First-principles data

a-Ta₂O₅ (4.7 OH/nm²), surface O atom (bonded to H and Ta, and to Hf of the adsorbate; level with the adsorbate-free surface's top heavy atom) beside reacted Hf(NMe2)4 (turned into C8H26HfN4 (with H2 from the slab, on O)), 0.79 nm⁻² coverage; r²SCAN+rVV10 (remark: one small patch, and a learned potential made the glass; the surface is metastable, as it has a lower form; other products may be lower); d_O-H: 0.96 Å; d_O-Ta: 2.10 Å; O–Hf bond length to the adsorbate: 2.30 Å
hydroxyl-terminated MgO(111) with 13.1 bridging OH groups per square nanometer, surface O atom (bonded to H and Mg, and to Si of the adsorbate; donating an H bond to O; 0.7 Å above the adsorbate-free surface's top heavy atom) beside intact adsorbed SiH2Cl2, 1.09 nm⁻² coverage; r²SCAN+rVV10 (remark: at best metastable, as a reacted form is lower; a bond of the surface opens); d_O-H: 1.00 Å; d_O-Mg: 2.43 Å; O–Si bond length to the adsorbate: 1.70 Å; H-bond distance between its own H and the accepting O atom: 1.76 Å
(001)-oriented monoclinic ZrO₂ after surface hydroxylation (7.5 × 10¹⁴ OH/cm² in bridging sites), surface O atom (bonded to H and 2 Zr, and to Ta of the adsorbate; 0.1 Å above the adsorbate-free surface's top heavy atom) beside the adsorbed product of the step O-H* + Ta(NtBu)(NEt2)3 → O-Ta(NtBu)(NEt2)2* + HNEt2, 0.93 nm⁻² coverage; r²SCAN+rVV10 (remark: the product may have lower forms); d_O-H: 0.96 Å; O-Zr bond length (min): 2.19 Å; maximum O–Zr bond length: 2.38 Å; O–Ta bond length to the adsorbate: 2.17 Å
amino-functionalized (001) facet of monoclinic-phase HfO₂, carrying 3.8 NH₂ bridges and 3.8 OH bridges per nm², O atom (bonded to H and C, and to Hf of the surface; accepting an H bond from N, donating an H bond to O) of intact adsorbed iPrOH, 0.95 nm⁻² coverage; r²SCAN+rVV10 (remark: the surface is metastable, as it has a lower form); d_O-H: 0.99 Å; d_O-C: 1.44 Å; r(O_ads–Hf_surf): 2.38 Å; H···A distance as acceptor A in N–H···A: 2.27 Å; H-bond distance between its own H and the accepting O atom: 1.82 Å; vertical distance above the highest heavy atom of the adsorbate-free surface: 0.7 Å
hydroxyl-terminated wurtzite ZnO(0001) with bridging OH at a surface density of 5.6 nm⁻², surface O atom (bonded to H and Zn, and to Zn of the adsorbate; donating an H bond to O; 0.6 Å above the adsorbate-free surface's top heavy atom; one of 2 alike) beside reacted ZnEt2 (split into C2H5Zn (on O) and C2H5 (on Zn)), 0.92 nm⁻² coverage; r²SCAN+rVV10 (remark: the slab has an unscreened polarization field; other products may be lower); d_O-H: 0.97 Å; d_O-Zn: 1.96 Å; O–Zn bond length to the adsorbate: 1.89 Å; H-bond distance between its own H and the accepting O atom: 1.97 Å
adsorbate-free Cu(111), O atom (bonded to H and Si, and to Cu of the surface) of intact adsorbed SiMe3(OH), 1.14 nm⁻² coverage; r²SCAN+rVV10; d_O-H: 0.97 Å; d_O-Si: 1.69 Å; r(O_ads–Cu_surf): 2.16 Å; vertical distance above the highest heavy atom of the adsorbate-free surface: 2.3 Å